Simulation summary

r2SCAN run on hexagonal molybdenum monophosphide (P-6m2, #187), nitrogen in an interstitial position (N_i), preferred site, N with 1 P and 3 Mo as neighbors, host P displaced from regular lattice positions finished: shortest N-P distance = 1.61 Å, shortest N-Mo distance = 2.04 Å, distance of N from the nearest ideal P site (a vacated one) = 0.87 Å